Calculated properties

crystal, system, theory, remark, result
"Si dangling bond (backed by three N) after O addition, near the interface of Si3N4 on the polar faces of GaN", "1.0 Å into the amorphous Si3N4 from interface 2, the N face, (000-1), of GaN against Si3N4", DFT-r2SCAN, one site in one model; a lower structure may be missing; the passivant also bonds to other atoms; its rebonding leaves an atom further out short of a bond; the same calculation in HSE06 missed its lab check, (+1/-1) charge transition level above the VBM of GaN 1.16 eV
N vacancy decorated with 2 H atoms in the interfacial region of Al2O3 on GaN(0001), "6.2 Å into the GaN from interface 2, the N face, (000-1), of GaN against Al2O3", HISS, one site in one model; a metastable level in HSE06; the same calculation in HSE06 missed its lab check, (+2/+1) charge transition level above the VBM of GaN 0.26 eV; (+1/0) charge transition level above the VBM of GaN 3.88 eV; (0/-1) charge transition level above the VBM of GaN 3.55 eV